Simulation summary

We ran r²SCAN on r²SCAN+rVV10 geometries on a surface Si atom (bonded to 4 Ni and Si, and to N of the adsorbate; level with the adsorbate-free surface's top heavy atom) beside intact adsorbed MeNH2 on pristine (010) facet of Pnma NiSi (smallest lattice constant b) (θ = 0.89 nm⁻²) (remark: the thin slab distorts; the surface is metastable, as it has a lower form) and found that its net Bader charge of the silicon atom in the ground state is 0.75 e and its Q_Bader of Si (final state, incl. core-hole charge) is 0.00 e.

We ran r2SCAN meta-GGA on Cl on C's site next to Sc on Si's site in 4H-SiC (P63mc) (4H polytype, charge -2, on the C site with 4 Si at 1.88 to 1.90 Å and the Si site with 4 C at 1.88 to 1.89 Å, atom: Si with 3 C at 1.85 to 1.86 Å and 3 Si at 2.43 to 2.51 Å, 2.6 Å from the defect) and found that its net Bader charge on Si in the ground state is 1.85 e and its change in Si Bader charge relative to the perfect crystal is -0.88 e.

When a Si atom (bonded to 2 C and Cl, and to O of the surface) of intact adsorbed SiMe2Cl2 on hydroxylated monoclinic HfO2(-111), with 2.3 terminal OH and 2.3 bridging OH per nm² (coverage 0.76 per nm²) is calculated with r²SCAN on r²SCAN+rVV10 geometries (remark: partly dissociated, with a bond stretched by over 18%; at best metastable, as a reacted form is lower), the net Bader charge of the silicon atom in the ground state is 2.84 e, the Q_Bader of Si (final state, incl. core-hole charge) is 2.06 e and the increase in the adsorbate's Bader electron population with the core hole (an overestimate of the charge transfer) is 0.26.

We ran r2SCAN meta-GGA on IrSi (Pnma) (MnP-type structure, axes b < a < c) and found that its net Bader charge of Si on the site with 6 Ir and 2 Si nearest neighbors is 1.30 e and its net Bader charge of Ir on the site with 6 Si and 2 Ir nearest neighbors is -1.30 e.

When a Si atom (in Cl5Si2; bonded to 3 Cl and Si) of the adsorbed product of the step O-H* + Si2Cl6 → O-Si(SiCl3)Cl2* + HCl (SiCl3 = trichlorosilyl) on GaAs(110) with one OH adsorbed at each top-layer Ga site and one H at each top-layer As site (θ = 0.74 nm⁻²) is calculated with r²SCAN on r²SCAN+rVV10 geometries (remark: the surface is metastable, as it has a lower form; the product may have lower forms), the net Bader charge of the silicon atom in the ground state is 1.96 e, the Q_Bader of Si (final state, incl. core-hole charge) is 1.35 e and the increase in the adsorbate's Bader electron population with the core hole (an overestimate of the charge transfer) is 0.11.

We ran r²SCAN on r²SCAN+rVV10 geometries on a surface Si atom (bonded to Si and 2 Ge, and to F of the adsorbate; 0.5 Å below the adsorbate-free surface's top heavy atom; one of 2 alike) beside reacted WF6 (split into F5W (on Ge and Si) and F (on Si)) on bare Si0.5Ge0.5(100) slab with surface dimers buckled in a p(2 × 2) pattern (θ = 0.82 nm⁻²) (remark: one random arrangement of the alloy; other products may be lower) and found that its net Bader charge of the silicon atom in the ground state is 0.96 e and its spread of initial-state Si 2p3/2 binding-energy shifts over like sites (maximum minus minimum) is 0.20 eV.

When a Si atom (bonded to O and 3 C) of intact adsorbed SiMe3(OMe) on bare C54-TiSi2(001) (coverage 0.64 per nm²) is calculated with r²SCAN on r²SCAN+rVV10 geometries (remark: the thin slab distorts; the surface is metastable, as it has a lower form; at best metastable, as a reacted form is lower; a bond of the surface opens; the hole is probably overscreened in this small cell), the Q_Bader of Si (final state, incl. core-hole charge) is 2.13 e and the increase in the adsorbate's Bader electron population with the core hole (an overestimate of the charge transfer) is 0.35.

When a Si atom (in Cl5Si2; bonded to 3 Cl and Si) of the adsorbed product of the step N-H* + Si2Cl6 → N-Si(SiCl3)Cl2* + HCl (SiCl3 = trichlorosilyl) on α-cristobalite SiO2(101) surface with 4.9 NH2 groups per nm² (θ = 0.61 nm⁻²) is calculated with r²SCAN on r²SCAN+rVV10 geometries (remark: one of several forms of this termination; the surface is metastable, as it has a lower form; the product may have lower forms), the net Bader charge of the silicon atom in the ground state is 2.01 e, the Q_Bader of Si (final state, incl. core-hole charge) is 1.36 e and the increase in the adsorbate's Bader electron population with the core hole (an overestimate of the charge transfer) is 0.13.